{"formula": "Ca3Si4", "sg": "Immm", "xc": "r2SCAN", "ε″ (interband, 0.5 eV)": 20, "ε″ (interband, 0.75 eV)": 23, "ε″ (interband, 1 eV)": 23, "ε″ (interband, 1.25 eV)": 12, "ε″ (interband, 1.5 eV)": 8.3, "ε″ (interband, 2 eV)": 4.8}